Task: estimate the r²SCAN result for Cu2HgSnSe3Te [Cm].
Answer: calculated band gap Eg 0.0 eV